Simulation summary

PBEsol gives TaSiGe (#129) (remark: without LO-TO splitting) a highest zone-center phonon frequency of 445 cm-1.